Calculated properties

Hf2Fe (Fd-3m, no. 227); DFT-r2SCAN; states at the Fermi level: 0.63 per eV per atom